- ScO2 in C2/m, #12: DFT-PBEsol lowest optical-branch frequency at the BZ center (negative for an imaginary mode) 194.0 cm⁻¹
- RbK2TlI4 in P2/m: AK13 (remark: doubtful) harmonic mean of the directional hole effective masses 2.716 m_0
- Y2Se3 in R-3c, on the lattice of Sc2Se3: DFT-HSE06 lowest optical-branch frequency at the BZ center (negative for an imaginary mode) -28.01 cm⁻¹
- ZnHg4Se2Te3 in R3m, #160, biaxially strained by -1% in the (11-20) plane: Stillinger-Weber (force field) average volume per atom 29.8 Å^3/atom
- B2 MnPd in Pm-3m: r²SCAN+rVV10 (remark: not the ground state) DOS within ~0.2 eV of EF 0.510 states/eV per atom, spin polarisation of the electronic states near the Fermi level -45.94 %, maximum site-projected spin moment 4.235 μ_B; vs experimental value: MnPd (P4/mmm): ordered moment = 4.4 μB (for Mn, neutron diffraction)
- CdPb3Te4 in C2/m, #12: PET-OMAD-S (machine-learned potential) lowest optical-branch frequency at the BZ center (negative for an imaginary mode) 41.62 cm⁻¹
- Si3Ge2Sn in P3m1, -0.8% uniaxial strain along [0001]: PET-OMat-S (machine-learned potential) average volume per atom 23.7 Å^3/atom
- ScBaSi in P4/nmm, #129: DFT-PBEsol phonon resistivity ρph perpendicular to c at T = 300 K 80.63 μΩ cm, c-axis electron-phonon resistivity at 300 K 65.36 μΩ cm, EPC constant λ 0.575, conduction-electron mean free path at 300 K 2.973 nm